Task: estimate the DFT (PBEsol) result for Pt7Ni2 intermetallic (P-31m) (at 2.5 GPa).
Answer: magnetic moment per atom 0.4 Bohr magnetons per atom